First-principles data

## low-density non-crystalline InGaZnO<sub>4</sub> (mass density 5.53 g/cm³), In atom (neighbours O at 2.11, 2.12, 2.14, 2.23, 2.29 and 2.32 Å; nearest metal Ga at 3.07 Å; 5.43 Å from the defect) at an O vacancy (charge +1; the missing O was bonded to 3 In; nearest metals In at 2.1 Å, In at 2.3 Å, In at 2.4 Å, Ga at 3.6 Å and Zn at 3.7 Å)
HSE06 on r2SCAN geometries results
remark: a learned potential made the glass; this form is never the stable one in HSE06
atomic s spin population ρ<sub>s</sub> in the PAW sphere: 0.004 electrons
p component of the local spin magnetization in the PAW sphere: 0.001 electrons
spin-up minus spin-down d occupation in the atom's PAW sphere: 0.001 electrons